Simulation summary

[HISS] Cs2OsO2Cl4 [I4/mmm], (100) surface, 3.6 Å film (remark: doubtful: it includes the strain energy of another functional's geometry): E_surf = 0.13 J/m²
[MS-PBEl] Sc3NiZn2(010) surface [Cmmm], film thickness 6.9 Å (remark: doubtful: it includes the strain energy of another functional's geometry): E_surf = 1.47 J/m²
[r2SCAN+D3(BJ)] Ca2SF2(11-20) surface [P-3m1], film thickness 9.7 Å: E_surf = 0.95 J/m²
[HSE06] Ca2Mg5Y(100) surface [I4/mmm], film thickness 8.0 Å (remark: doubtful: it includes the strain energy of another functional's geometry): E_surf = 0.71 J/m²
[HSE06] TiPSe(100) surface [Immm], film thickness 10.0 Å (remark: doubtful: it includes the strain energy of another functional's geometry): E_surf = 1.18 J/m²
[HSE12s] HfMoGe [Pnma], (100) surface, 13.9 Å film (remark: doubtful: it includes the strain energy of another functional's geometry): E_surf = 3.00 J/m²
[PBEsol+SOC] Pt4Ni3Sn(100) surface [I4/mmm], film thickness 3.9 Å: E_surf = 2.05 J/m²
[r2SCAN] MgHfSn2(10-10) surface [R-3m], film thickness 3.8 Å: E_surf = 0.89 J/m²
[r2SCAN] ZrO2(010) surface [C2/m], film thickness 10.4 Å: E_surf = 1.58 J/m²; vs experiment: ZrO2 (phase not stated): mean surface energy 0.6 J/m²
[HSE06] TiPo [P63/mmc], (11-20) surface, 3.7 Å film (remark: doubtful: it includes the strain energy of another functional's geometry): E_surf = 0.36 J/m²
[r2SCAN] HfZrSbAs [P-6m2], (11-20) surface, 5.8 Å film: E_surf = 1.45 J/m²
[SevenNet-l3i5 (machine-learned potential)] CoPt3Ni2(100) surface [C2/m], film thickness 12.9 Å: E_surf = 1.53 J/m²
[r2SCAN] YbGa2Al2(100) surface [I4/mmm], film thickness 6.2 Å: E_surf = 1.05 J/m²
[HSE06] Nb4NiP(101) surface [P4/mcc], film thickness 3.8 Å (remark: doubtful: it includes the strain energy of another functional's geometry): E_surf = 2.24 J/m²
[PET-OMAD-S (machine-learned potential)] Cd2Hg2ZnS5(010) surface [Cm], film thickness 6.1 Å: E_surf = 0.38 J/m²
[LDA] Sc6PtTe2(10-10) surface [P-62m], film thickness 20.1 Å (remark: doubtful: it includes the strain energy of another functional's geometry): E_surf = 1.08 J/m²